compound & space group & method & result \\
\hline
Ag$_2$F$_9$ & #150 & GGA-PBE & density ρ 3.55 g/cm3; E$_{hull}$ (compound itself excluded from the hull) 85 meV/atom; cohesive energy 2.07 eV per atom; total density of states (TDOS) at E$_F$ 0.51 per eV per atom \\
Eu2SeF2 & P-3m1 & GGA-PBE & density ρ 6.47 g/cm3; E$_{hull}$ (compound itself excluded from the hull) 33 meV/atom; cohesive energy 4.80 eV per atom \\